Computed values

melt-quenched amorphous Hf0.62Al0.38OxNy (N/(N+O) = 0.19) by r²SCAN with HSE06's shift (remark: a learned potential made the glass) -> calculated optical band gap Eg from the Tauc plot 4.21 eV, refractive index at 633 nm 2.084
amorphous Al83Si17 oxide by r²SCAN+rVV10 (remark: a learned potential made the glass) -> density ρ 3.049 g/cm^3, E-modulus 139 GPa, mean cation coordination number 4.51, average bond length 1.782 Å, formation energy E_f -3.16 eV per atom
melt-quenched amorphous Ag10S25Se65 by r²SCAN with HSE06's shift (remark: a learned potential made the glass) -> refractive index at 1550 nm 2.986
melt-quenched amorphous La0.55Zr0.31Nb0.14O1.795 by r²SCAN+rVV10 (remark: a learned potential made the glass) -> density ρ 5.771 g/cm^3, E-modulus 97.2 GPa, mean cation coordination number 6.56, average bond length 2.318 Å, formation energy E_f -3.61 eV per atom
melt-quenched amorphous Si0.68Ca0.26P0.06O1.77 by r²SCAN+rVV10 (remark: a learned potential made the glass) -> density ρ 2.465 g/cm^3, E-modulus 61.4 GPa, mean cation coordination number 4.48, average bond length 1.879 Å, formation energy E_f -3.05 eV per atom
melt-quenched amorphous Ag6Ge22Se23Te49 by r²SCAN with HSE06's shift (remark: a learned potential made the glass) -> refractive index at 1550 nm 4.206
melt-quenched amorphous As22Ge10Sb10Te58 by r²SCAN with HSE06's shift (remark: a learned potential made the glass) -> refractive index at 1550 nm 4.686
amorphous Hf50La39Zr11 oxynitride with 13% N by r²SCAN+rVV10 (remark: a learned potential made the glass) -> density ρ 7.772 g/cm^3, E-modulus 117 GPa, mean cation coordination number 6.38, average bond length 2.279 Å, formation energy E_f -3.47 eV per atom
melt-quenched amorphous Ge33Se67 by HSE06 (remark: a learned potential made the glass) -> calculated band gap Eg excluding band-tail states 2.24 eV
melt-quenched amorphous Ga0.62Zn0.38O1.31 by r²SCAN+rVV10 (remark: a learned potential made the glass) -> density ρ 5.229 g/cm^3, E-modulus 94.9 GPa, mean cation coordination number 4.35, average bond length 1.917 Å, formation energy E_f -1.85 eV per atom
amorphous Si73C14H13 at 2.281 g/cm³ by r²SCAN+rVV10 (remark: a learned potential made the glass) -> E-modulus 119 GPa, average bond length 2.219 Å, formation energy E_f 0.239 eV per atom, pressure (−Tr(σ)/3) -1.6 GPa
amorphous Bi50Zr35Hf15 oxide by r²SCAN with HSE06's shift (remark: a learned potential made the glass) -> calculated optical band gap Eg from the Tauc plot 3.41 eV, refractive index at 633 nm 2.332
melt-quenched amorphous Zn0.65In0.2Ga0.15O1.175 by r²SCAN (remark: a learned potential made the glass) -> εs 13.3
melt-quenched amorphous In0.52Sn0.3Zn0.11Si0.07O1.63 by r²SCAN+rVV10 (remark: a learned potential made the glass) -> density ρ 6.399 g/cm^3, E-modulus 106 GPa, mean cation coordination number 5.48, average bond length 2.090 Å, formation energy E_f -1.85 eV per atom
melt-quenched amorphous As29Sb20Te51 by r²SCAN with HSE06's shift (remark: a learned potential made the glass; this method failed a lab check: Tauc gap, between like materials) -> calculated optical band gap Eg from the Tauc plot 0.654 eV
a-Cu12Si16Zr72 by r²SCAN (remark: a learned potential made the glass) -> density ρ 6.358 g/cm^3, mean coordination number (MCN) 12.1, average bond length 3.073 Å, formation energy E_f -0.251 eV per atom
melt-quenched amorphous As6Ge30Te64 by r²SCAN with HSE06's shift (remark: a learned potential made the glass) -> refractive index at 1550 nm 4.324
melt-quenched amorphous Sn0.51In0.29Si0.2O1.855 by r²SCAN+rVV10 (remark: a learned potential made the glass) -> density ρ 5.788 g/cm^3, E-modulus 107 GPa, mean cation coordination number 5.34, average bond length 2.025 Å, formation energy E_f -1.99 eV per atom
melt-quenched amorphous Zn0.8In0.2O1.1 by r²SCAN with HSE06's shift (remark: a learned potential made the glass) -> refractive index at 633 nm 2.141
amorphous Ti73Nb18Si9 oxide by r²SCAN (remark: a learned potential made the glass) -> εs 24.5
melt-quenched amorphous B0.49Al0.26Si0.25O1.625 by r²SCAN (remark: a learned potential made the glass) -> εs 4.97
amorphous Ge19Sb7S40Se34 by r²SCAN+D3 (remark: a learned potential made the glass) -> calculated band gap Eg excluding band-tail states 1.89 eV
a-Cu64Zr36 by r²SCAN (remark: a learned potential made the glass) -> density ρ 7.772 g/cm^3, mean coordination number (MCN) 12.0, average bond length 2.793 Å, formation energy E_f -0.0707 eV per atom
melt-quenched amorphous SiOxNy (N/(N+O) = 0.56) by r²SCAN+rVV10 (remark: a learned potential made the glass) -> density ρ 2.869 g/cm^3, E-modulus 189 GPa, mean cation coordination number 4.00, average bond length 1.701 Å, formation energy E_f -1.78 eV per atom